First-principles data

Within DFT (r2SCAN), an O atom (of a hydroxyl; neighbours Ga at 1.86 Å (which has 4 O), Ga at 1.90 Å (4 O); H at 1.033 Å; 1.03 Å from the defect) at interstitial H (charge +1; as a hydroxyl; nearest metals Ga at 2.3 Å, Ga at 2.3 Å, Zn at 2.5 Å, In at 2.9 Å and In at 3.0 Å) in low-density amorphous structure of InGaZnO4 at 5.53 grams per cubic centimetre (remark: not checked against measurements; a learned potential made the glass; includes a lasting rearrangement of the glass; without the cell's charged background, about 0.2 eV higher per unit of positive charge; with the core hole its sign may differ) is found to have an initial-state O 1s binding-energy shift (relative to its element's mean in the defect-free film) of 0.61 eV and an initial-state O 1s binding-energy shift (relative to the same atom without the defect) of 0.46 eV.